Q: What does r2SCAN+rVV10 give for TlAcTe2 [No. 141]?
A: The net spin moment is 0.00 μB/atom.

Q: What does DFT-PBEsol give for Ca3PbN [Pm-3m]?
A: The net spin moment is 0.00 μB/atom.

Task: estimate the r2SCAN+D4 result for ScTeI [Pmmn].
Answer: net spin moment 0.00 μB/atom

Task: estimate the r2SCAN+D4 result for w-BN [P63mc].
Answer: net spin moment 0.00 μB/atom

Task: estimate the DFT (r2SCAN) result for MgCd(SCN)4 [No. 7].
Answer: net spin moment 0.00 μB/atom

Task: estimate the hybrid DFT (HSE06) result for AgGaSeS [No. 24].
Answer: net spin moment 0.00 μB/atom

Q: What does r2SCAN+rVV10 give for NaSn2SbS4 [No. 8]?
A: The net spin moment is 0.00 μB/atom.

Task: estimate the r2SCAN+rVV10 result for Na2CuVS4 [P-42m].
Answer: net spin moment 0.00 μB/atom

Q: What does r2SCAN+rVV10 give for SrSbIF5 [No. 14]?
A: The net spin moment is 0.00 μB/atom.

Q: What does r2SCAN+rVV10 give for Pd2Te2I [Cmmm]?
A: The net spin moment is 0.00 μB/atom.

Task: estimate the DFT-PBE result for LiCu2Be3 [No. 191].
Answer: net spin moment 0.00 μB/atom

Task: estimate the DFT (r2SCAN) result for TiNbC2 [No. 166].
Answer: net spin moment 0.00 μB/atom

Q: What does DFT (r2SCAN) give for ZrRuSb [No. 189]?
A: The net spin moment is 0.00 μB/atom.

Q: What does r2SCAN+rVV10 give for Na2POS2 [No. 12]?
A: The net spin moment is 0.00 μB/atom.

Task: estimate the r2SCAN+rVV10 result for PbSnF4 [R-3m].
Answer: net spin moment 0.00 μB/atom

Task: estimate the r2SCAN+rVV10 result for orthorhombic indium monosulfide [No. 58].
Answer: net spin moment 0.00 μB/atom

Q: What does DFT (r2SCAN) give for BaCu8As4 [No. 87]?
A: The net spin moment is 0.00 μB/atom.

Task: estimate the DFT (r2SCAN) result for Sc3N2S [No. 164].
Answer: net spin moment 0.00 μB/atom

Q: What does rev-vdW-DF2 give for CuAlGeS4 [I-4]?
A: The net spin moment is 0.00 μB/atom.

Task: estimate the DFT-PBEsol result for Ca2MgAl3 [No. 166].
Answer: net spin moment 0.00 μB/atom

Q: What does DFT (r2SCAN) give for SrCaSi4 [No. 164]?
A: The net spin moment is 0.00 μB/atom.

Q: What does r2SCAN+rVV10 give for YBr3(ClO2)2 [No. 12]?
A: The net spin moment is 0.00 μB/atom.

Q: What does r2SCAN+rVV10 give for Li3Lu2Te4 [No. 166]?
A: The net spin moment is 0.00 μB/atom.

Q: What does DFT (r2SCAN) give for K2AgNbO4 [No. 38]?
A: The net spin moment is 0.00 μB/atom.

Task: estimate the DFT (r2SCAN) result for LiAg3 [No. 139].
Answer: net spin moment 0.00 μB/atom

Q: What does r2SCAN+rVV10 give for MgBe2Cl6 [C2/m]?
A: The net spin moment is 0.00 μB/atom.

Q: What does r2SCAN+rVV10 give for LuInSe2 [No. 166]?
A: The net spin moment is 0.00 μB/atom.

Task: estimate the r2SCAN+D4 result for WSF4 [No. 107].
Answer: net spin moment 0.00 μB/atom

Task: estimate the DFT (r2SCAN) result for Nd2Ti2O5Se2 [No. 12] (remark: 4f moments left out).
Answer: net spin moment 0.00 μB/atom

Task: estimate the DFT (r2SCAN) result for YHgPb [No. 189].
Answer: net spin moment 0.00 μB/atom

Task: estimate the DFT (r2SCAN) result for Li2Zn3H [P-3m1].
Answer: net spin moment 0.00 μB/atom

Task: estimate the r2SCAN+rVV10 result for TlAu3Se2 [P-3m1].
Answer: net spin moment 0.00 μB/atom